Simulation summary

Q: What does rigid-ion Morse (force field) give for Ca3 O4 Zn1 (space group No. 221)?
A: The speed of sound (longitudinal, polycrystalline) is 7.361 km/s, the transverse acoustic velocity v_T in polycrystalline form is 4.178 km/s and the θ_D from the mean sound velocity is 591.1 K.

Task: estimate the GGA-PBE result for Cd1 Te2 Zn1 (space group No. 156) ((0001)-plane biaxial strain: +0.75%).
Answer: cell volume per atom 33.2 Å³ per atom

Q: What does MS2 give for an isolated sheet of S1 Se1 Sn1 (+2.25% in-plane uniaxial strain perpendicular to the shortest lattice vector)?
A: The directional harmonic mean hole mass ⟨1/m_h*⟩⁻¹ is 0.399 m0.

Q: What does GGA-PBE give for Li2 Nb1 O6 Ta1 (space group No. 148) (at a pressure of 2.5 GPa)?
A: The electron effective mass is 0.63 m0.